MgZnSe2 (P-4m2), interstitial Al, an ordered alloy by r²SCAN+rVV10 → distance from the Al atom to its nearest neighbour, Se (charge +1) 2.56 Å, distance from the Al atom to its nearest neighbour, Zn (charge 0) 2.37 Å, distance from the Al atom to its nearest neighbour, Se (charge -1) 2.44 Å